DFT results

Calculations on AgAuSn8 intermetallic in C222 with LDA (VWN) yield a density of states N(E) averaged over approximately EF ± 0.4 eV of 0.439 states/eV per atom.

With DFT (r2SCAN), we obtain for a chromium-for-silicon substitution (9-fold site) in platinum silicide Pt2Si in P31m (substituted fraction x = 1/9) a density of states N(E) averaged over approximately EF ± 0.4 eV of 0.313 states/eV per atom, a degree of spin polarisation around EF of 28.69 %, a total spin moment per cell of 3.142 μ_B and a largest atomic spin magnetic moment of 2.995 μ_B.

Calculations on orthorhombic perovskite NaOsO3 with DFT (r2SCAN) yield a density of states N(E) averaged over approximately EF ± 0.4 eV of 0.607 states/eV per atom.

Calculations on the copper zinc aluminum telluride Cu2ZnAlTe4 in I-42m with DFT (r2SCAN) yield a density of states N(E) averaged over approximately EF ± 0.4 eV of 0.457 states/eV per atom.